anticotunnite Mg2Si
functional: PBE
magnetic moment per atom: 0.00 μB/atom

OsPTe (P21/c)
functional: PBE
magnetic moment per atom: 0.00 μB/atom